Calculated properties

At the r2SCAN-D4/SMD//B3LYP-D4 with no outer waters level, the aqueous complexation reaction [Ce(H2O)8]³⁺ + C2H3O3⁻ = [Ce(C2H3O3)(H2O)7]²⁺ + H2O (ligand, in any protonation state: glycolate) (remark: the same calculation in ωB97M-V/SMD missed its lab check; the method's mean absolute error on like measurements is 10.1 log units; Ce's f orbital was held fixed, which can move it by several kJ/mol) shows a binding constant expressed as log10 K at 25 °C of 6.0.